{"compound": "InB4PSb4", "space_group": "I-4", "system": "neutral Sb interstitial, 30-atom cell, from the pure elements", "method": "PBEsol", "defect formation enthalpy ΔHf [eV]": 4.51}
{"compound": "CuSc6Te2", "space_group": "P-62m", "system": "neutral tellurium vacancy (VTe), 27-atom cell, from the pure elements", "method": "PET-OMAD-S (machine-learned potential)", "defect formation enthalpy ΔHf [eV]": 4.18}
{"compound": "MgRh2Si", "space_group": "Fm-3m", "system": "neutral Mg vacancy, 32-atom cell, from the pure elements", "method": "SCAN", "remark": "doubtful: it includes the strain energy of another functional's geometry", "defect formation enthalpy ΔHf [eV]": 1.05}
{"compound": "CaGeLi2", "space_group": "Fm-3m", "system": "neutral germanium vacancy (VGe), 64-atom cell, from the pure elements", "method": "PBEsol", "defect formation enthalpy ΔHf [eV]": 4.06}
{"compound": "MgSe3Zn2", "space_group": "I-4m2", "system": "neutral selenium vacancy (VSe) (next to 4 Zn), 30-atom cell, from the pure elements", "method": "LDA", "remark": "doubtful: it includes the strain energy of another functional's geometry", "defect formation enthalpy ΔHf [eV]": 3.99}
{"compound": "Pt7Sr3Zn2", "space_group": "C2/m", "system": "neutral platinum-on-zinc antisite defect (PtZn), 48-atom cell, from the pure elements", "method": "HSE06", "remark": "doubtful: it includes the strain energy of another functional's geometry", "defect formation enthalpy ΔHf [eV]": 0.84}
{"compound": "Ni4Pt", "space_group": "I4/m", "system": "neutral interstitial hydrogen (H_i), 30-atom cell, Ni-rich", "method": "r²SCAN", "defect formation enthalpy ΔHf [eV]": 0.32}
{"compound": "TaNb3O10", "space_group": "P1", "system": "neutral Nb vacancy (site 2 of 3), 28-atom cell, from the pure elements", "method": "PBEsol", "defect formation enthalpy ΔHf [eV]": 12.45}
{"compound": "La2P2PdPt", "space_group": "P-6m2", "system": "neutral interstitial hydrogen (H_i), 24-atom cell, from the pure elements", "method": "HSE06", "remark": "doubtful: it includes the strain energy of another functional's geometry", "defect formation enthalpy ΔHf [eV]": 0.17}
{"compound": "Au2PtY", "space_group": "I-4m2", "system": "neutral gold vacancy (VAu) (site 2 of 2), 36-atom cell, from the pure elements", "method": "r²SCAN", "defect formation enthalpy ΔHf [eV]": 1.09}
{"compound": "Cl6Cu2Sn", "system": "neutral copper vacancy (VCu) in a sheet, 36-atom cell, from the pure elements", "method": "PBEsol", "defect formation enthalpy ΔHf [eV]": 0.07}
{"compound": "Cl6LuNa3", "space_group": "R3", "system": "neutral chlorine vacancy (VCl) (site 1 of 2), 30-atom cell, from the pure elements", "method": "r2SCAN+D4", "defect formation enthalpy ΔHf [eV]": 5.03}
{"compound": "Ge2MgSrZn2", "space_group": "P-3m1", "system": "neutral native germanium interstitial (Ge_i), 24-atom cell, from the pure elements", "method": "HSE06", "remark": "doubtful: it includes the strain energy of another functional's geometry", "defect formation enthalpy ΔHf [eV]": 2.68}
{"compound": "AsCu4LaP2", "space_group": "P4/nmm", "system": "neutral copper-on-lanthanum antisite defect (CuLa), 32-atom cell, from the pure elements", "method": "HSE06", "remark": "doubtful: it includes the strain energy of another functional's geometry", "defect formation enthalpy ΔHf [eV]": 4.82}
{"compound": "As2Ga7P2Sb3", "space_group": "Cm", "system": "neutral gallium-on-arsenic antisite defect (GaAs) (site 1 of 2), 42-atom cell, from the pure elements", "method": "PBEsol", "remark": "doubtful", "defect formation enthalpy ΔHf [eV]": 1.56}
{"compound": "Hf4MgN5", "space_group": "I4/m", "system": "neutral hafnium vacancy (VHf), 30-atom cell, from the pure elements", "method": "PBEsol", "defect formation enthalpy ΔHf [eV]": 3.36}
{"compound": "Ca2S4Sn", "space_group": "Ama2", "system": "neutral tin vacancy (VSn), 28-atom cell, from the pure elements", "method": "PET-OMat-S (machine-learned potential)", "defect formation enthalpy ΔHf [eV]": 3.07}
{"compound": "AuNi4Sc", "space_group": "F-43m", "system": "neutral nickel vacancy (VNi), 24-atom cell, from the pure elements", "method": "r2SCAN+rVV10", "defect formation enthalpy ΔHf [eV]": 1.22}
{"compound": "YSc3In2N6", "space_group": "P3m1", "system": "neutral Y-on-In antisite (site 1 of 2), 48-atom cell, from the pure elements", "method": "HSE06", "remark": "doubtful: it includes the strain energy of another functional's geometry", "defect formation enthalpy ΔHf [eV]": -4.17}
{"compound": "AuF6Rb", "space_group": "R-3", "system": "neutral fluorine vacancy (VF), 24-atom cell, from the pure elements", "method": "HSE06", "remark": "doubtful: two programs disagree under PBEsol", "defect formation enthalpy ΔHf [eV]": 1.52}
{"compound": "BGe3Mn5", "space_group": "P63/mcm", "system": "neutral boron-on-manganese antisite defect (BMn) (8-fold site), 36-atom cell, from the pure elements", "method": "PBEsol", "defect formation enthalpy ΔHf [eV]": 2.16}
{"compound": "Bi2F12Zn", "system": "neutral fluorine vacancy (VF) (site 1 of 6) in a sheet, 30-atom cell, from the pure elements", "method": "HSE06", "remark": "doubtful: it includes the strain energy of another functional's geometry", "defect formation enthalpy ΔHf [eV]": 2.03}
{"compound": "AlMoO8Sr4", "space_group": "Cmmm", "system": "neutral native molybdenum interstitial (Mo_i), 28-atom cell, from the pure elements", "method": "r²SCAN", "remark": "doubtful", "defect formation enthalpy ΔHf [eV]": 7.40}
{"compound": "Hg6Se3Te4Zn", "space_group": "Cm", "system": "neutral native selenium interstitial (Se_i), 42-atom cell, from the pure elements", "method": "SevenNet-l3i5 (machine-learned potential)", "defect formation enthalpy ΔHf [eV]": 0.64}